First-principles data

reaction Ir(C2H4)(Cp)* → Ir(Cp)* + C2H4* on Ir(211)
functional: rev-vdW-DF2
breaking Ir-C bond distance at the TS: 2.38 Å
modulus of the imaginary harmonic frequency of the transition structure on a rigid slab: 115 cm^-1
q_Bader(ads) at the TS: -0.20 e
zero-point energy correction to the forward activation energy: -0.15 eV

reaction Ir(cyclo[CCHCHCHCH])(CO)2* → Ir(CO)2* + cyclo[CCHCHCHCH]* on Si-terminated IrSi(011) (axes b < a < c)
functional: rev-vdW-DF2
breaking Ir-C bond distance at the TS: 3.21 Å
modulus of the imaginary harmonic frequency of the transition structure on a rigid slab: 80 cm^-1
q_Bader(ads) at the TS: -1.14 e
zero-point energy correction to the forward activation energy: -0.01 eV

dissociation step *IrCl(CO)2 → *IrCl(CO) + *CO on the (110) facet of IrAl terminated by both Al and Ir
functional: rev-vdW-DF2
remark: the barrier may be too low, as DFT didn't follow the whole path
breaking Ir-C bond distance at the TS: 2.59 Å
modulus of the imaginary harmonic frequency of the transition structure on a rigid slab: 85 cm^-1
q_Bader(ads) at the TS: -1.14 e
zero-point energy correction to the forward activation energy: -0.01 eV